Computed values

- cubic diamond (C), substitutional Fe, neutral, defect concentration 1 × 10²⁰ cm⁻³: r2SCAN + T-matrix and Boltzmann transport (remark: this method missed its lab check) lattice thermal conductivity at 200 K 1080 W/(m K), lattice thermal conductivity at 400 K 534 W/(m K), lattice thermal conductivity at 600 K 450 W/(m K)
- 4H-SiC, Fe interstitial, 4H phase, 1 × 10^20 cm^-3 of defects with charge +2, ignoring scattering by free carriers, mean over crystal directions: r2SCAN + T-matrix and Boltzmann transport (remark: this method missed its lab check on dopants that give free carriers; the defect's scattering is probably a little low) lattice thermal conductivity at 200 K 373 W/(m K), lattice thermal conductivity at 400 K 156 W/(m K), lattice thermal conductivity at 600 K 105 W/(m K)
- sapphire (Al2O3), Zn interstitial, direction-averaged, q = +2, n_def = 1e20 cm⁻³, carrier-phonon scattering not included: HSE06 (partly with r2SCAN force constants) + T-matrix and Boltzmann transport (remark: the same calculation in r2SCAN missed its lab check on dopants that give free carriers; the defect's scattering is probably a little low) lattice thermal conductivity at 200 K 45.6 W/(m K), lattice thermal conductivity at 400 K 20.7 W/(m K), lattice thermal conductivity at 600 K 14.2 W/(m K)